r2SCAN run on Hf2TiGeO8 (P2), under uniaxial strain of -0.75% in the [001] direction (remark: doubtful) finished: me* = 1.26 mₑ